optB88-vdW gives Zr3Ge3N8 (R-3m) a computed largest energy gap near the Fermi level of 1.195 eV and a computed ε(lowest unoccupied) − ε(highest occupied) of 1.195 eV.
PBE predicts that a (0 0 1) slab of YNbO4 (P2/c) (5.3 Å thick film) has an electron affinity χ of 3.15 eV.